Be3Ni2Si (space group P-3m1)
functional: r²SCAN
density: 5.16 g/cm³
energy above competing phases: 44 meV/atom
cohesive energy: 4.56 eV/atom
states at Fermi level: 0.24 per eV per atom

Ti5Li3O8 (space group C2)
functional: r²SCAN
bulk modulus: 190 GPa

Ta10Sb5As2I (space group Pm)
functional: r2SCAN+rVV10
magnetic moment: 0.00 μB/atom

NbTaBaO6 (space group P63)
functional: r2SCANh, of the electrons alone, at long wavelengths
birefringence: 0.250
refractive index: 1.919

AlCuGeSiN4 (space group Pc)
functional: r2SCAN+rVV10
shear modulus: 117 GPa
Young's modulus: 297 GPa

HfSc2B4O (space group R-3m), (0001) facet
functional: r²SCAN
surface energy: 2.14 J/m2

Au5ZrSc4 (space group C2/m), (111) facet
functional: r²SCAN
remark: perhaps lowered by a distortion
surface energy: 1.34 J/m2

PbIn3Ni4Zr4Li3 (space group R3m), temperature: 300
functional: Boltzmann equation in PET-OMat, on a structure that the potential relaxed and DFT didn't
mean lattice thermal conductivity at 300 K by the Boltzmann equation in a learned potential: 5.14 W/(m K)
lattice thermal conductivity in its best direction at 300 K by the Boltzmann equation in a learned potential: 5.63 W/(m K)
lattice thermal conductivity in its worst direction at 300 K by the Boltzmann equation in a learned potential: 4.16 W/(m K)
ratio of the best direction's lattice thermal conductivity to the worst's at 300 K by the Boltzmann equation in a learned potential: 1.35
mean lattice thermal conductivity with one isotope of each element at 300 K by the Boltzmann equation in a learned potential: 5.33 W/(m K)
mean width of the phonons, as a share of their frequency, at 300 K by the Boltzmann equation in a learned potential: 0.60 %

FeSi-type OsSi (space group P213), temperature: 300
functional: Boltzmann equation in r2SCAN
mean lattice thermal conductivity at 300 K by the Boltzmann equation in r2SCAN: 17.08 W/(m K)
lattice thermal conductivity in its worst direction at 300 K by the Boltzmann equation in r2SCAN: 17.08 W/(m K)
ratio of the best direction's lattice thermal conductivity to the worst's at 300 K by the Boltzmann equation in r2SCAN: 1.00
mean width of the phonons, as a share of their frequency, at 300 K by the Boltzmann equation in r2SCAN: 0.50 %
share of the lattice thermal conductivity that is tunnelling between modes at 300 K by the Boltzmann equation in r2SCAN: 0.00 %

Be5CO5 (space group Cm)
functional: r²SCAN
magnetic moment: 0.00 μB/atom

RbMnZrF7 (space group Cmcm), (010) surface
functional: r2SCAN+U+rVV10
ionization potential: 5.47 eV

Zn2Cu3Ni (space group P4/mmm)
functional: GGA-PBEsol
resistivity at 300 K: 3.4 μΩ cm

Bi4Ba3O12 (space group Im-3m), (211) facet
functional: r2SCAN+rVV10
work function: 4.64 eV

Ca2TeBr2 (space group R3m)
functional: HSE06+D3, of the electrons alone, at long wavelengths
refractive index: 1.991
birefringence: 0.136

FeLaBa2O6 (space group Fm-3m)
functional: r2SCAN+U
largest atomic moment: 2.80 μB
magnetisation: 0.00 T
lead of parallel spins over the best other order: -5 meV per magnetic atom

TaNiO4 (space group I41md)
functional: r2SCAN+U
bulk modulus: 190 GPa